A nanosheet of ordered SnSe0.5Te0.5 (biaxial in-plane strain ε = +2%) was studied in r²SCAN, where its IP equals 4.69 eV. Within MACE-MPA-0+D3(BJ) (machine-learned potential), rhombohedral BaIn2O4 in R-3m, no. 166 (remark: without LO-TO splitting) is found to have an ω_max(Γ) of 595 cm-1. Within MACE-MPA-0 (machine-learned potential), tetragonal Gd2CoAl4Si2 in I4/mmm, no. 139 is found to have a G_VRH of 61.41 GPa, a modulus of elasticity (Hill average) of 151.7 GPa, an elastic modulus C11 of 170.5 GPa, an elastic modulus C12 of 57.71 GPa, an elastic modulus C13 of 52.40 GPa and an elastic modulus C33 of 193.8 GPa. tetragonal Zr2Pt2GaBi in I-42d, no. 122 (+2% biaxial strain in (110), no Poisson relaxation) was studied in HSE, where its theoretical smallest direct gap equals 1.123 eV, its hole eff. mass (directional harmonic avg.) equals 0.396 m0, its ΔE vs. the undeformed cell equals 16.09 meV per atom and its mean in-plane stress σ∥ (positive = tensile) equals 5.795 GPa. In5AgCu in I4mm was studied in r²SCAN, where its cell volume per atom equals 21.9 Å3/atom. tetragonal NdOI in P4/nmm, no. 129 was studied in HSE06+D3(BJ), where its magnetization M equals 1.00 μB per atom. Within r²SCAN, rhombohedral SrZnAsH in R-3m, no. 166 (at the lattice parameters of CaZnAsH) is found to have a hole eff. mass (directional harmonic avg.) of 0.240 m0. rhombohedral Lu8O8H7F in R3m, no. 160 was studied in r2SCAN+SOC, where its hole eff. mass (directional harmonic avg.) equals 1.222 m0. Within MGGAC, BeHg2ZnTe4 in P-4m2 is found to have an electron band mass of 0.15 m0. Fe3Ni5 in R-3m (at 7.5 GPa) was studied in r²SCAN, where its ΔV/V equals -3.467 %. Within r²SCAN, orthorhombic Ca2CdCuO4 in Cmmm, no. 65 is found to have a cell length a of 6.256 Å, a cell length b of 8.067 Å, a c-axis lattice parameter of 4.119 Å, a ρ of 5.114 g cm⁻³ and a mean nearest-neighbour distance of 2.104 Å. trigonal CoPtPd2Si5 in P3m1, no. 156 (+3% strain applied along the [0001] axis) was studied in PET-MAD-S 1.6 (machine-learned potential), where its ΔE vs. the undeformed cell equals 4.934 meV per atom and its uniaxial stress (tension positive) equals 3.397 GPa. Within r²SCAN, Pt6Mn5Cu in C2/m (remark: not the ground state) is found to have a cell volume per atom of 14.9 Å3/atom. trigonal WMo2O8 in P-3m1, no. 164 (under biaxial strain of +3% in the (001) plane) was studied in r2SCAN+rVV10, where its cell volume per atom equals 14.3 Å3/atom. Within HSE, trigonal Ta2CrGe3C6 in P3m1, no. 156 is found to have a cell volume per atom of 12.7 Å3/atom. cubic double perovskite Sr2AlTaO6 (uniaxial [110] strain of +2%, laterally clamped) was studied in r²SCAN, where its mean nearest-neighbour distance equals 2.099 Å, its shortest Sr nearest-neighbour distance equals 2.756 Å and its maximum first-shell Sr–neighbour separation r_max equals 2.811 Å.